According to r2SCAN, the (111) intrinsic stacking fault in a zinc-blende Ga0.75Al0.25Sb random alloy (no segregation) (remark: this method missed its lab check) has a fault energy of 41.8 mJ/m².